DFT results

Q: What does PBEsol+DMFT give for AgFeSr2O6 [R-3]?
A: The largest long-lived d-shell local moment in the paramagnetic state is 3.177 μB and the largest unscreened (instantaneous) d-shell local moment is 3.407 μB.

Task: estimate the HISS result for SnAl4Ga2La4Ge [Imm2].
Answer: calculated energy gap 0.00 eV